Formula  Case  Theory  Remark  Segregation energy from its most stable site in bulk Rh (negative if bound) (most stable site) [eV]
chlorine-containing Σ = 5 (001) twist boundary in face-centred cubic Rh  solute coverage 1.38 atoms/nm²  DFT-PBEsol  the same calculation in r2SCAN missed its lab check  -1.49